| formula | symmetry | system | theory | electronic DOS in a window of about ±0.4 eV centered on the Fermi energy [states/eV per atom] |
|---|---|---|---|---|
| Ti2SbTe2 | R-3m | neutral interstitial antimony, 35-atom supercell | rVV10 | 0.838 |